Calculated properties

Ag3InP2O8 (space group C2/m), +1.5% (001) biaxial strain | AK13 | conduction-band effective mass: 0.48 m₀